Crystal; Symmetry; Case; Functional; Net magnetic moment [μB per atom]
Sn2V2CGe3; Pmm2; on the lattice of Sn2Si2CGe3; r2SCAN meta-GGA; 0.31